{"formula": "clean Si(001)-2×1", "case": "reaction Al (adatom) + Si (top layer) → Al (top layer) + Si (adatom) (an adatom's exchange into the top layer), 2.36 nm² cell", "xc": "RPBE//r2SCAN+rVV10", "remark": "not checked against measurements; its electronic state is in doubt", "ΔrE [eV]": 0.53}
{"formula": "m-HfO2(001)/a-SiO2 heterostructure", "case": "O atom (bonded to 4 Hf at 2.11 to 2.36 Å; 2.3 Å from the defect's centre; 5.2 Å into the monoclinic HfO2 from the interface) at an O vacancy (charge +1; spin moment 1 μB; 5.9 Å into the monoclinic HfO2 from the interface) in a stack", "xc": "HSE06 ΔSCF", "remark": "atoms' shifts narrowly missed their lab check; one small model of the interface; the mean of any spin-split line", "O 1s XPS peak shift on the binding-energy scale, measured from the mean position inside the defect-free monoclinic-phase HfO2 [eV]": 0.81}
{"formula": "amorphous SiO2 with 4.1 OH per nm²", "case": "etch step (*O)SiF3 + HCl(g) + NH3(g) → *OH + NH3(g) + SiClF3(g) (HCl breaking the last Si-O back bond, with NH3 as the proton's relay; once the site has reacted with 2 HF), at the Si that starts bonded to F at 1.56, F at 1.57, F at 1.57 and O at 1.60 Å, whose 1.60 Å bond breaks, 1.45 nm² cell", "xc": "r2SCAN+rVV10", "remark": "not checked against measurements; one patch of a glass that a learned potential made; one site of one small amorphous model; the product is barely a minimum; the surface is metastable, as it has a lower form", "reaction energy from separated reactants to adsorbed products [eV]": -0.52, "energy to remove the two co-adsorbed product molecules to the gas phase [eV]": 0.87}
{"formula": "bare InP(110)", "case": "Si atom (in Cl5Si2; bonded to 3 Cl and Si) of reacted Si2Cl6 (split into Cl5Si2 (on P) and Cl (on In)), coverage 0.68 per nm²", "xc": "HSE06 ΔSCF on r2SCAN+rVV10 geometries", "remark": "its lab check passed, but had no case like this; other products may be lower", "Si 2p3/2 BE (vs. E_vac of the adsorbate-free surface, one-point calibration to experiment) [eV]": 108.01}